Computed values

Within PBEsol + harmonic transition-state theory on rescaled r2SCAN geometries and vibrations, interstitial N diffusion in W2C in P-31m (at rest N takes a site of C and pushes that atom out, in the slowest direction, along [001]) (remark: not checked against measurements; the lowest interstitial has a host atom off its site, which may take a high barrier to reach; in the undisturbed crystal it would dissolve less, bind to vacancies more strongly and perhaps move faster; one saddle of the network is mostly a move of host atoms, with an assumed prefactor; most of the impurity would be trapped at vacancies, so a measured diffusivity would be lower; reaching this path from the most stable site may cost more) is found to have a log₁₀[D(100 °C)/(m² s⁻¹)] of -36.3, a log₁₀[D(400 °C)/(m² s⁻¹)] of -23.3, a log₁₀[D(800 °C)/(m² s⁻¹)] of -17.3, a diffusion Ea (local Arrhenius slope, 400 °C) of 2.15 eV and a log10 of the diffusion pre-exponential factor D0 (m²/s) at 400 °C of -7.2.
Interstitial F diffusion in MoN in Pnma (in the slowest direction, along [100]) was studied in RPBE + harmonic transition-state theory on rescaled r2SCAN geometries and vibrations (remark: not checked against measurements; the small cell strains the saddle, raising its energy; most of the impurity would be trapped at vacancies, so a measured diffusivity would be lower), where its log₁₀[D(100 °C)/(m² s⁻¹)] equals -40.8, its log₁₀[D(400 °C)/(m² s⁻¹)] equals -25.1, its log₁₀[D(800 °C)/(m² s⁻¹)] equals -17.9, its diffusion Ea (local Arrhenius slope, 400 °C) equals 2.60 eV and its log10 of the diffusion pre-exponential factor D0 (m²/s) at 400 °C equals -5.7.
Within PBEsol + harmonic transition-state theory on rescaled r2SCAN geometries and vibrations, interstitial O diffusion in NbSi2 in P6_222 (in the fastest direction, within the (001) plane) (remark: not checked against measurements; reaching this path from the most stable site may cost more) is found to have a log₁₀[D(100 °C)/(m² s⁻¹)] of -12.9, a log₁₀[D(400 °C)/(m² s⁻¹)] of -10.4, a log₁₀[D(800 °C)/(m² s⁻¹)] of -9.0, a diffusion Ea (local Arrhenius slope, 400 °C) of 0.45 eV and a log10 of the diffusion pre-exponential factor D0 (m²/s) at 400 °C of -7.0.
Within r2SCAN+rVV10 + harmonic transition-state theory on rescaled r2SCAN geometries and vibrations, interstitial I diffusion in TaC in Fm-3m (at rest I takes a site of C and pushes that atom out) (remark: not checked against measurements; the small cell strains the interstitial, raising its energy; the small cell strains the saddle, raising its energy; a lower path may have been missed; most of the impurity would be trapped at vacancies, so a measured diffusivity would be lower) is found to have a log₁₀[D(100 °C)/(m² s⁻¹)] of -79.2, a log₁₀[D(400 °C)/(m² s⁻¹)] of -47.0, a log₁₀[D(800 °C)/(m² s⁻¹)] of -32.1, a diffusion Ea (local Arrhenius slope, 400 °C) of 5.34 eV and a log10 of the diffusion pre-exponential factor D0 (m²/s) at 400 °C of -7.0.
Interstitial He diffusion in Ni2Al3 in P-3m1 (in the slowest direction, along [001]) was studied in r2SCAN+rVV10 + harmonic transition-state theory on rescaled r2SCAN geometries and vibrations (remark: not checked against measurements), where its log₁₀[D(100 °C)/(m² s⁻¹)] equals -58.6, its log₁₀[D(400 °C)/(m² s⁻¹)] equals -34.6, its log₁₀[D(800 °C)/(m² s⁻¹)] equals -23.4, its diffusion Ea (local Arrhenius slope, 400 °C) equals 3.99 eV and its log10 of the diffusion pre-exponential factor D0 (m²/s) at 400 °C equals -4.7.
Within PBEsol + harmonic transition-state theory on rescaled r2SCAN geometries and vibrations, I migration by the interstitial mechanism in TiSi2 in Fddd (at rest I takes a site of Si and pushes that atom out, with a the shortest axis and c the longest, in the slowest direction, along [010]) (remark: not checked against measurements; the small cell strains the interstitial, raising its energy; the small cell strains the saddle, raising its energy; one saddle of the network is mostly a move of host atoms, with an assumed prefactor; one hop wasn't confirmed by a DFT saddle, so a barrier may be higher; most of the impurity would be trapped at vacancies, so a measured diffusivity would be lower) is found to have a log₁₀[D(100 °C)/(m² s⁻¹)] of -50.0, a log₁₀[D(400 °C)/(m² s⁻¹)] of -30.9, a log₁₀[D(800 °C)/(m² s⁻¹)] of -22.1, a diffusion Ea (local Arrhenius slope, 400 °C) of 3.16 eV and a log10 of the diffusion pre-exponential factor D0 (m²/s) at 400 °C of -7.3.
Within r2SCAN + harmonic transition-state theory, an excess nitrogen atom in a-Ti35Si22N43 (mean over cells, no tunneling) (remark: not checked against measurements; a most stable site has a host atom moved to another place, and a lower one may have been missed; exchange with the host's own atoms wasn't searched, and may be easier; for H in metallic glasses such barriers are mostly above the measured ones; a learned potential made the glass; may be off by several orders of magnitude) is found to have a common logarithm of the diffusion coefficient D (m² s⁻¹) at 25 °C of -49.0, a common logarithm of the diffusion coefficient D (m² s⁻¹) at 100 °C of -40.5 and a common logarithm of the diffusion coefficient D (m² s⁻¹) at 400 °C of -25.3.
Within r2SCAN + harmonic transition-state theory, an extra C atom in amorphous Ta4N5 (mean over cells, no tunneling) (remark: not checked against measurements; a most stable site has a host atom moved to another place, and a lower one may have been missed; an unconverged hop may be higher; a cell of the glass isn't fully settled; the settled glass's own saddles weren't calculated, which makes the barrier unsure; for H in metallic glasses such barriers are mostly above the measured ones; a learned potential made the glass; may be off by several orders of magnitude) is found to have a common logarithm of the diffusion coefficient D (m² s⁻¹) at 25 °C of -77.4, a common logarithm of the diffusion coefficient D (m² s⁻¹) at 100 °C of -63.2 and a common logarithm of the diffusion coefficient D (m² s⁻¹) at 400 °C of -38.0.
Interstitial O diffusion in Ta2C in P-3m1 (in the fastest direction, within the (001) plane) was studied in RPBE + harmonic transition-state theory on rescaled r2SCAN geometries and vibrations (remark: not checked against measurements; one saddle of the network is mostly a move of host atoms, with an assumed prefactor), where its log₁₀[D(100 °C)/(m² s⁻¹)] equals -27.2, its log₁₀[D(400 °C)/(m² s⁻¹)] equals -17.8, its log₁₀[D(800 °C)/(m² s⁻¹)] equals -13.6, its diffusion Ea (local Arrhenius slope, 400 °C) equals 1.54 eV and its log10 of the diffusion pre-exponential factor D0 (m²/s) at 400 °C equals -6.3.
Interstitial C diffusion in Pd2Si in P-62m (in the fastest direction, along [001]) was studied in RPBE + harmonic transition-state theory on rescaled r2SCAN geometries and vibrations (remark: not checked against measurements; one saddle of the network is mostly a move of host atoms, with an assumed prefactor; one hop wasn't confirmed by a DFT saddle, so a barrier may be higher), where its log₁₀[D(100 °C)/(m² s⁻¹)] equals -22.4, its log₁₀[D(400 °C)/(m² s⁻¹)] equals -15.2, its log₁₀[D(800 °C)/(m² s⁻¹)] equals -11.9, its diffusion Ea (local Arrhenius slope, 400 °C) equals 1.18 eV and its log10 of the diffusion pre-exponential factor D0 (m²/s) at 400 °C equals -6.4.
Within r2SCAN + harmonic transition-state theory, interstitial C diffusion in VSi2 in P6_222 (in the fastest direction, within the (001) plane) (remark: not checked against measurements; reaching this path from the most stable site may cost more) is found to have a log₁₀[D(100 °C)/(m² s⁻¹)] of -22.4, a log₁₀[D(400 °C)/(m² s⁻¹)] of -15.3, a log₁₀[D(800 °C)/(m² s⁻¹)] of -12.0, a diffusion Ea (local Arrhenius slope, 400 °C) of 1.18 eV and a log10 of the diffusion pre-exponential factor D0 (m²/s) at 400 °C of -6.5.
Within PBEsol + harmonic transition-state theory on rescaled r2SCAN geometries and vibrations, Cl migration by the interstitial mechanism in ZrB2 in P6/mmm (in the slowest direction, within the (001) plane) (remark: not checked against measurements; most of the impurity would be trapped at vacancies, so a measured diffusivity would be lower) is found to have a log₁₀[D(100 °C)/(m² s⁻¹)] of -20.6, a log₁₀[D(400 °C)/(m² s⁻¹)] of -14.5, a log₁₀[D(800 °C)/(m² s⁻¹)] of -11.7, a diffusion Ea (local Arrhenius slope, 400 °C) of 1.01 eV and a log10 of the diffusion pre-exponential factor D0 (m²/s) at 400 °C of -7.0.